clean copper (111) versus OH-terminated amorphous HfO2 (6.7 OH/nm²), initial uptake of trichloro(cyclopentadienyl)hafnium with no inhibitor, partial pressure of the precursor: 10 Pa | transition-state theory on rev-vdW-DF2//r2SCAN+rVV10 (no better than guessing on published processes) (remark: this method missed its lab check on sticking probabilities; first steps on ideal surfaces, not a film's selectivity; one patch of a glass that a learned potential made; the limits are for a further step that takes 1 s or no time; this approach missed its lab check on selectivity; uptake on HfO2 may be too high) | lower bound on the uptake rate on Cu(111) relative to that on HfO2 at 150 °C, as log10: -9.6 | lower bound on the uptake rate on Cu(111) relative to that on HfO2 at 250 °C, as log10: -11.2 | lower bound on the uptake rate on Cu(111) relative to that on HfO2 at 350 °C, as log10: -12.2 | upper limit of log10 of the uptake rate on Cu(111) over that on HfO2 at 150 °C: -0.1 | upper limit of log10 of the uptake rate on Cu(111) over that on HfO2 at 250 °C: -0.6 | upper limit of log10 of the uptake rate on Cu(111) over that on HfO2 at 350 °C: -1.3